| compound | symmetry | system | method | remark | isotropic ¹⁷⁷Hf hyperfine coupling a [MHz] | axial ¹⁷⁷Hf hyperfine coupling b (A∥ = a + 2b) [MHz] |
|---|---|---|---|---|---|---|
| monoclinic HfO2 | P21/c | Ti on Hf's site next to Zr on Hf's site, charge -1, spin 1/2, about C1 symmetry, nucleus: Hf with 7 O at 2.04 to 2.29 Å, 3.22 Å from the atom with the most spin | r2SCAN on HSE06 geometries | hardly checked against measurements for such a metal; the isotropic part lacks core polarization | 2.82 | 0.15 |
| α-Al2O3 | R-3c | C on O's site next to Hf on Al's site, charge 0, spin 1/2, about C1 symmetry, nucleus: Hf with 5 O at 1.99 to 2.15 Å and 1 C at 2.05 Å, part of the defect, 2.05 Å from the atom with the most spin | PBEsol on HSE06 geometries | the isotropic part lacks core polarization | 207 | 21.3 |